DFT results

TaVGe [P4/nmm, no. 129] by r2SCAN+rVV10 -> electronic density of states near the Fermi level (within about 0.2 eV) 0.552 states/eV per atom